Simulation summary

Al5PAs3Sb [R3m] was studied in GGA-PBEsol (remark: doubtful), where its ε(0) equals 11.9. GaAlZn3CdNa2Se8 [P1] was studied in GGA-PBEsol, where its ε(0) equals 9.4. Within GGA-PBEsol, Zn2CdMg2S5 [I-4m2] is found to have an ε(0) of 8.2. Within GGA-PBEsol, Bi3SbO2Se4 [Cm] (remark: doubtful) is found to have an ε(0) of 61.5.